Computed values

compound; theory; remark; result
orthorhombic Pd3Te2(110)/hexagonal MoS2(0001) contact; r²SCAN+rVV10 with HSE06 band edges; this method failed a lab check: a barrier's change between two metals on one substrate; "barrier height ΦBn 0.529 eV; barrier height ΦBp 0.918 eV"
monolayer PbI2 on HfTe2; r²SCAN+rVV10 with HSE06 band edges; this method failed a lab check: a barrier's change between two contacts, against spectra; barrier height ΦBp 1.93 eV